According to r2SCAN shifted to the HSE06 gap, BaAu₂S₄O₁₆ [C2/m, no. 12] has a refractive index at 589 nm (at 21° from a) of 1.63, a refractive index at 589 nm (at 44° from c) of 1.88 and a refractive index at 589 nm (along b) of 1.95.
According to r2SCAN+rVV10, BiLa₂Te [R3̄m, no. 166] has a bulk modulus of 57 GPa.
According to r²SCAN, AuPdSr₂P₂ [P6̄m2, no. 187] has a width of hyperbolic range of 0.36 eV and a mean interband ε2 from 800 to 2500 nm of 9.5.
At the r²SCAN level, In₅PdY [P4/mmm, no. 123] shows an absorption of a small sphere in water (400 to 700 nm) of 14 μm²/μm³ and an absorption of a small sphere in water (700 to 1350 nm) of 4.4 μm²/μm³.
According to r2SCAN+rVV10, RuCuBr₆ [C2/m, no. 12] has an electron mass (along [101]) of 0.63 m_e, an electron mass (at 5° from [10−1]) of 24 m_e and an electron mass (along b) of 26 m_e.
At the r2SCAN+U shifted to the HSE06 gap level, VCuFrF₆ [Imma, no. 74] shows a refractive index at long wavelengths of 1.60, an electronic permittivity of 2.56, a refractive index at 589 nm of 1.66, a birefringence at long wavelengths of 0.103, a birefringence at 589 nm of 0.163 and a Abbe number of 6.2.
At the r²SCAN level, TaRu5 [Cmmm] shows a nearest neighbours (Ru–Ru) of 2.60 Å and a nearest neighbours (Ta–Ru) of 2.70 Å.
At the r²SCAN level, TiCd₂O₄ [Fd3̄m, no. 227] shows an energy above hull of 49 meV/atom, a cohesive energy of 4.73 eV/atom and a density of 6.15 g/cm³.
According to r²SCAN, VNi2Pt [I-4m2] has a net magnetic moment of 0.00 μB per atom.
According to r²SCAN, FeCrP [Pnma, no. 62] has a mean Bader basin volume (Cr) of 9.8 Å³, a mean Bader basin volume (Fe) of 10.3 Å³ and a mean Bader basin volume (P) of 14.3 Å³.
At the r2SCAN+rVV10 level, K2Cu2HfTe4 [C222] shows a nearest neighbours (Cu–Te) of 2.64 Å, a nearest neighbours (Hf–Te) of 2.71 Å and a nearest neighbours (K–Te) of 3.64 Å.
According to r²SCAN, Sc₄ZnSe₃ [Cmmm, no. 65] has a resistivity times mean free path along worst axis of 33.8 ×10⁻¹⁶ Ω m².
At the r2SCAN+rVV10 level, Fr2NaAlAs2 [Ibam] shows a calculated least direct gap of 1.54 eV, a calculated band gap with spin-orbit coupling of 1.35 eV and a calculated least direct gap with spin-orbit coupling of 1.44 eV.
At the r2SCAN+rVV10 level, Bi₅Y₆Te [C2/m, no. 12] shows a bulk modulus of 62 GPa.
According to r2SCAN+U, KNiAsF6 [P3] has a net magnetic moment of 0.22 μB per atom.
According to r²SCAN, Pd₆Na₂P [Fm3̄m, no. 225] has a plasma frequency of 3.55 eV, a rms Fermi velocity of 5.55 ×10⁵ m/s and a resistivity times mean free path of 22.3 ×10⁻¹⁶ Ω m².
According to r²SCAN, CrAlMgS₄ [Imma, no. 74] has a volume of 18.6 Å³ per atom.
According to r2SCAN+rVV10, Pb3O2(TeO3) [Cmc21] has an energy above hull of 4 meV/atom, a cohesive energy of 4.17 eV/atom, a density of 8.14 g/cm³ and a formation energy with spin-orbit coupling of -1.180 eV/atom. In the lab, Pb3O2(TeO3) (cubic) shows a density of 6.65 g/cm³ (powder, calculated from X-ray cell).
According to r²SCAN, the 193Ir Mössbauer spectrum of IrRb₄O₆ [R3̄c, no. 167] has an isomer shift against Ir metal (Ir) of 2.25 mm/s.
According to r²SCAN, Y2Ni4AuGe3 [P-4m2] has a formation energy of -0.61 eV per atom.
According to r²SCAN, IrB [P6₃/mmc, no. 194] has a states at the Fermi level per eV per atom of its element (Ir 5d) of 0.20 and a states at the Fermi level per eV per atom of its element (B 2p) of 0.046.
According to r²SCAN, Ta4NbMo [C2/m] has an elastic constant (C44) of 44.2 GPa, an elastic constant (C55) of 58.8 GPa, an elastic constant (C66) of 48.7 GPa, an elastic constant (C15) of 10.8 GPa, an elastic constant (C25) of 5.1 GPa and an elastic constant (C35) of -14.2 GPa.
At the r²SCAN level, Zn₄Rh₅Co [P4/mmm, no. 123] shows a mean Bader basin volume (Co) of 10.2 Å³, a mean Bader basin volume (Rh) of 16.1 Å³ and a mean Bader basin volume (Zn) of 10.5 Å³.
According to r2SCAN+rVV10, ZrTe [P4/nmm] has a reflectance (450 nm) of 35 %, a reflectance (550 nm) of 43 %, a reflectance (633 nm) of 41 % and a reflectance (650 nm) of 41 %.